crystal & case & theory & remark & result \\
\hline
pristine (10$\bar{1}$0) facet of β-phase Si$_3$N$_4$ & B atom (in BCl2; bonded to 2 Cl, and to N of the surface) of reacted BCl3 (split into BCl2 (on N) and Cl (on Si)), 0.76 nm⁻² coverage & r²SCAN ΔSCF on r²SCAN+rVV10 geometries & its lab check passed, but had no case like this; other products may be lower; less sure, as electrons probably drifted into a level that the hole pulls down & E$_B$(B 1s) (adsorbate-free surface E$_{vac}$ = 0, calibrated to one experimental line) 197.72 eV \\
pristine platinum (111) substrate & B atom (in BCl2; bonded to 2 Cl, and to 2 Pt of the surface) of the adsorbed product of the step BCl3 → BCl2* + Cl*, 0.94 nm⁻² coverage & PBEsol ΔSCF on r²SCAN+rVV10 geometries & its lab check passed, but had no case like this; the program warned about the relaxation's electronic state; the product may have lower forms & binding energy of the B 1s photoemission line (zero at the Fermi level, calibrated using one measured line) 190.46 eV \\